Task: estimate the ωB97X-D3(BJ) result for gaseous GaH2Ph⁻ (doublet, anion of: dihydrido(phenyl)gallium).
Answer: zero point energy (ZPE) 2.775 eV

Q: What does scalar-relativistic r2SCAN give for a two-atom system of uncharged Cl and Se in free space (lowest state identified, spin-unrestricted SCF)?
A: The ⟨S²⟩ at 1.8 Å is 0.75 and the ⟨S²⟩ at 2 Å is 0.75.

Task: estimate the PBEsol on r2SCAN geometries result for a Cu(Ti) center in Ti2CN (I41/amd) (ordered alloy) (remark: not checked against measurements).
Answer: heat of solution of copper (references: bulk Cu and bulk Ti) 5.53 eV

Q: What does rev-vdW-DF2 give for the band of the antisymmetric C-F stretch of CF bonded to C and two F (mixed with the skeletal bend at C bonded to C and three F; the higher in wavenumber of 2 such; one mode per cell) at the reacting site after the step OH* + CF3COOH → O2CCF3* + H2O on hydroxylated monoclinic HfO2(-111), with 2.3 terminal OH and 2.3 bridging OH per nm² (1.3 nm² cell) (remark: not checked against measurements; the product may have lower forms)?
A: The infrared intensity per cell for polarization perpendicular to the surface is 190 km/mol.

Task: estimate the TASK result for O-vacancy defect near the interface of an amorphous Al2O3 film on amorphous In3GaZn2O8 (distance to interface 1 = 1.1 Å, in a-In3GaZn2O8, nearest neighbors 1 × Ga, 1 × In, 1 × Zn) (remark: one site in one model; a metastable level in HSE06; the glass itself may hold the carrier; includes a wider rearrangement of the stack; not converged with the cell's size; the same calculation in HSE06 missed its lab check).
Answer: E(+1/0) − E_V, with E_V of amorphous In3GaZn2O8 2.02 eV

Q: What does r2SCAN-D4/SMD//B3LYP-D4 give for the aqueous cleavage of the In-Sb bond of InCl2(H2O)-SbH2 (a cluster model of InSb) by HBr (3 further explicit waters, etchant at 1 mol/L, its parts already together, a path on which the metal first binds the new group) (remark: this method missed its lab check; the metal has fewer neighbors than in many solids, so may react far more easily than its film; the metal may hold too few waters; ωB97M-V's barriers on metals are below measured ones)?
A: The activation free energy at 25 °C (largest rise from the reactants or any earlier minimum) is 81.2 kJ/mol and the log10 of the pseudo-first-order Eyring rate constant per bond in s⁻¹ at 25 °C and 1 mol/L preassociated etchant is -1.4.

Q: What does hybrid DFT (HSE06) give for a Mo(C) center in diamond (carbon) (total spin moment of 1 μB in the +1 charge state and 2 μB in the 0 charge state) (remark: such values missed their lab check)?
A: The FWHM at 0 K of the luminescence from electron capture by a centre of charge +1 is 0.25 eV and the spectral width of the emission at T = 0 K (h⁺ capture, initial q = 0) is 0.14 eV.

Q: What does r2SCAN+rVV10 give for the reaction C4H12NSi* + H2O → C4H13NOSi + H* at a full inhibitor layer of bis(dimethylamino)dimethylsilane (bound by SiMe2(NMe2)2 + H* → SiC4H12N* + C2H7N; 2.3 per nm²) on hydroxylated (-111) surface of monoclinic ZrO2, with 4.5 bridging OH groups per nm² (1.33 nm² supercell) (remark: this method missed its lab check on layers' densities and losses)?
A: The adsorbed-product state energy with respect to the isolated reactants is -0.07 eV, the ΔE, separated reactants → separated products is 1.19 eV, the annealed-surface reaction energy, separated reactants to separated products is 1.03 eV and the by-product desorption energy is 1.26 eV.

Task: estimate the PBE0-D3(BJ)//ωB97X-D3(BJ) result for the gas-phase dissociative ionization e⁻ + In(MeCp)Me → InMe⁺ + MeCp + 2 e⁻ (remark: not checked against measurements).
Answer: 0 K thermochemical threshold energy 8.41 eV

Q: What does CCSD(T)//PBE0-D3(BJ) give for the gas-phase reaction CoCl → Co + Cl (remark: a large T1 diagnostic)?
A: The enthalpy of bond dissociation at 298 K is 317.6 kJ/mol.

Task: estimate the ωB97M-V with measured sublimation enthalpies result for the reaction MoO2(acac)2(g) + 1/3 HCOOH(g) → Mo(s) + 11/3 CH3CHO(g) + 3 CO(g) (acac: acetylacetonate) (remark: this method missed its lab check).
Answer: Δ_rH(298 K) 3.67 eV

Task: estimate the DFT (r2SCAN) result for a P_Al substitutional defect at the Σ3 (112)[1-10] symmetric tilt GB in Al3Sc (L1_2) (Al substitutional site, 0.4 Å off the boundary plane, 1 solute/1.64 nm²) (remark: not checked against measurements).
Answer: solute binding energy relative to a substitutional site in bulk Al3Sc, negative if bound -1.22 eV

Task: estimate the DD-PBE0 on HSE06 geometries result for interstitial H next to interstitial O in InGaZnO4 (P2/m) (Ga and Zn ordered in rows, charge 0, spin 1/2, about C1 symmetry, nucleus: Zn with 5 O at 1.96 to 2.05 Å, 2.05 Å from the atom with the most spin) (remark: this charge is never the stable one; the isotropic part lacks core polarization).
Answer: a_iso(⁶⁷Zn) -19.4 MHz and axial component (A∥ − A_iso)/2 of the ⁶⁷Zn hyperfine tensor 0.97 MHz

Q: What does RPBE give for H* on clean Ir(111) (adsorbate loading of 0.98 per nm²) (remark: the same calculation in r2SCAN+rVV10 missed its lab check)?
A: The adsorption energy (negative if bound) is -2.61 eV and the E_ad referenced to 0.5 H2 is -0.32 eV.

Task: estimate the RPBE//r2SCAN+rVV10 result for the reaction O-H* + MoOCl4 → O-MoOCl3* + HCl on disordered RuO2 layer on Ru(0001), with 3.8 OH per nm² (a model of ruthenium's native oxide) (1.57 nm² supercell) (remark: not checked against measurements; its electronic state is in doubt; one patch of a glass that a learned potential made; other bonds change too).
Answer: adsorbed-product state energy with respect to the isolated reactants 0.68 eV, ΔE, separated reactants → separated products 0.64 eV and by-product desorption energy -0.05 eV

Task: estimate the DFT (r2SCAN) result for a Zn atom (neighbours O at 1.99, 2.01, 2.03 and 2.18 Å; nearest metal Ga at 3.15 Å; 2.03 Å from the defect) at an O vacancy (charge +1; the missing O was bonded to 2 Ga and 1 Zn; nearest metals Ga at 1.8 Å, Zn at 2.0 Å, In at 2.5 Å, Ga at 3.0 Å and Zn at 3.2 Å) in amorphous InGaZnO_x (In/Ga/Zn molar ratio 2/3/1) (remark: not checked against measurements; a learned potential made the glass; it may ionize in a larger cell; the isotropic part lacks core polarization; this form is never the stable one in HSE06).
Answer: ⁶⁷Zn isotropic hyperfine parameter A_iso 71.6 MHz, ⁶⁷Zn HFC tensor principal value of least magnitude 67.8 MHz, ⁶⁷Zn hyperfine principal value (intermediate in magnitude) 69.2 MHz and zinc-67 principal hyperfine parameter A of largest magnitude 77.8 MHz

Task: estimate the r2SCAN + harmonic transition-state theory result for a Si dangling bond (backed by two Si and one O) near the interface of Al2O3 on Si(001) (0.6 Å into the Si from interface 1, the upper (001) face of Si against Al2O3, total charge +1, reaction: Si-H + H in a bond of the channel → bare Si + H2) (remark: one path at one site in one model; an end point may not be fully relaxed; more than one step, with one saddle converged; only H's modes are counted; no tunnelling; the same calculation in HSE06 missed its lab check).
Answer: forward-rate isotope ratio, H over D, at T = 125 °C 2.2 and forward-rate isotope ratio, H over D, at T = 400 °C 1.8

Q: What does rev-vdW-DF2 give for an ordered monolayer of the sulfonic acid C12H26O3S (R-SO3H → RSO3* + H*, R = dodecyl, H* on a surface anion) on bare (0001)-oriented α-Al2O3 substrate (coverage 2.56 molecules nm⁻², 1 per surface cell)?
A: The number of tail bonds in the gauche conformation is 0 per cell, the mean number of surface anchoring bonds is 2 per molecule and the average O–Al bond length (molecule–surface) is 1.88 Å.

Q: What does RPBE on r2SCAN+rVV10 geometries give for Nb adatom on a free-standing 1H-MoSe2 monolayer with two neighbouring V_Se2 column vacancies, top and bottom Se missing in each (remark: not checked against measurements; a trap on the path costs more to leave; leaving the opening costs more)?
A: The trans-sheet penetration energy barrier measured from the as-landed position is 0.62 eV.

Q: What does hybrid DFT (HSE06) give for a Cr(Ga) center in wurtzite gallium nitride (P63mc) (charge +1, spin 1, about C3v symmetry, nucleus: Ga with 4 N at 1.94 to 1.95 Å, 5.52 Å from the atom with the most spin, mean of 3 alike) (remark: the sign means little, as η is near 1)?
A: The C_Q(⁶⁹Ga) is 2.88 MHz and the η is 0.96.

Task: estimate the a collision-limit estimate on ωB97M(2)//PBE0-D3(BJ) result for the gas-phase reaction SbCl2(hmds) → SbCl2 + hmds (hmds: bis(trimethylsilyl)amido) (remark: not checked against measurements).
Answer: log10 of an upper bound on the high-pressure rate constant in s⁻¹ at 200 °C -14.0, log10 of an upper bound on the high-pressure rate constant in s⁻¹ at 300 °C -7.9 and log10 of an upper bound on the high-pressure rate constant in s⁻¹ at 400 °C -3.6

Task: estimate the DFT (LDA) result for wurtzite AlN doped with 8.33% Lu on the cation sites (Al44Lu4N48 SQS (one configuration), (0001) film strained biaxially by -2%, homogeneous +P to -P or reverse switching through the layered hexagonal structure) (remark: the same calculation in r2SCAN+rVV10 missed its lab check; real films switch at far lower fields).
Answer: E_c (intrinsic, max. path slope, forward) 43.0 MV/cm and theoretical intrinsic coercivity from the steepest slope of the polarization-reversal path, backward 43.1 MV/cm

Task: estimate the r2SCAN+rVV10 on rescaled PBEsol geometries result for the step along [011] on the (100) surface of aluminum (Fm-3m) (no reconstruction, monolayer-high, from the (3 -1 1) vicinal surface with 4.3 Å wide terraces) (remark: this method missed its lab check; not converged with the slab's thickness or the k-mesh).
Answer: step energy per repeat unit along the edge 137 meV and step energy per unit length 48.8 meV/Å

Task: estimate the rev-vdW-DF2//r2SCAN+rVV10 result for the reaction Ru(dmbd)(CO)3 → Ru(CO)3* + dmbd* (Ru(dmbd)(CO)3 = tricarbonyl(2,3-dimethylbutadiene)ruthenium) at a full inhibitor layer of butylphosphonic acid (bound by BuPO3H2 → PC4H10O3* + ½ H2; 5.6 per nm²), less one molecule per cell, on bare TiN(100) (1.78 nm² cell) (remark: not checked against measurements; a surface atom is drawn up, over an unknown barrier; its electronic state is in doubt; the top may be a constrained point on the way into the layer).
Answer: transition-state level, with the zero of energy at the separated reactants 7.80 eV and transition-state energy difference between the inhibited and uninhibited surfaces (inhibited − uninhibited, each at its best site) 8.29 eV

Task: estimate the HISS + one-dimensional multiphonon theory with HSE06 coupling result for a N(i) center in β-gallium oxide (C2/m) (M_tot = 0 μ_B at q = +3, M_tot = 1 μ_B at q = +2, metastable state at q = +3) (remark: the same atoms are lower as another defect; the host also self-traps holes; the repulsion is overstated; such values missed their lab check badly, and real capture can be far faster).
Answer: σ_p (direct multiphonon, 300 K, q = +2) 2.3e-24 cm²

Task: estimate the harmonic transition-state theory on rev-vdW-DF2 result for the reaction Co(Me-amd)* → Co(CH3NC(CH3)NCH2)* + H* on Co(0001) (Me-amd: N,N'-dimethylacetamidinate) (remark: this method missed its lab check on barriers).
Answer: log10 k_fwd (s⁻¹) at 200 °C 8.6, log10 k_fwd (s⁻¹) at 300 °C 9.4, log10 k_fwd (s⁻¹) at 400 °C 10.0 and 300 °C reverse rate constant per site at unit coverages, log10(k/s⁻¹) 4.4

Task: estimate the DD-r2SCAN result for a F(O) center in cubic scandium oxide (Ia-3) (most stable configuration of each charge state) (remark: not checked against measurements).
Answer: defect relaxation volume for q = 0 3.6 Å^3

Q: What does ωB97M(2)//PBE0-D3(BJ) give for the gas-phase reaction In(vinyl)3 → InH(vinyl)2 + C2H2 (remark: not checked against measurements)?
A: The enthalpy of reaction at 298 K is 153.1 kJ/mol.

Q: What does r2SCAN+SOC + Boltzmann transport give for cubic Laves phase YAl2 (remark: the same calculation in r2SCAN missed its lab check)?
A: The intrinsic (phonon-limited) resistivity ρ at 295 K is 28.1 uOhm cm, the intrinsic (phonon-limited) resistivity ρ at 373 K is 36.1 uOhm cm and the intrinsic (phonon-limited) resistivity ρ at 673 K is 61.8 uOhm cm.

Q: What does LAK ΔSCF on r2SCAN geometries give for a Ga atom (with a share of the trapped electrons; neighbours O at 1.90, 1.95 and 1.95 Å; nearest metal Ga at 2.50 Å; 1.09 Å from the defect) at an O vacancy holding one H (charge -1; as H on metal; the missing O was bonded to 2 Ga and 2 Zn; nearest metals Ga at 1.1 Å, Ga at 1.7 Å, Zn at 2.5 Å, Ga at 3.2 Å and Zn at 3.4 Å) in amorphous oxide of Ga and Zn in the atomic ratio 2:1 (remark: not checked against measurements; a learned potential made the glass; metals trap two of the electrons, and in HSE06 such forms are almost never as stable as charge +1; includes a lasting rearrangement of the glass; without the cell's charged background, about 0.2 eV higher per unit of positive charge)?
A: The Ga 2p chemical shift in binding energy, referenced to the average of all Ga sites in the defect-free film is -0.36 eV.

Q: What does r2SCAN with HSE06 band edges give for a Pb(Al) center in CuAu-I Ga0.5Al0.5As (atomically ordered alloy, each species in equilibrium with its pure elemental phase) (remark: not checked against measurements)?
A: The defect formation energy E^f for a mid-gap Fermi level is 2.01 eV and the lowest-formation-energy charge state at midgap is 1 e.

Task: estimate the HSE06 (relaxed in HSE06) result for N on O's site in amorphous In-Ga-Zn oxide (In:Ga:Zn = 1:3:2) (at an O site originally bonded to Ga at 1.84 Å, Zn at 1.88 Å, In at 2.22 Å) (remark: a learned potential made the glass; not checked against measurements, and a related check on crystals missed; one site in one model).
Answer: transition level ε(-1/+1) measured from the VBM 1.40 eV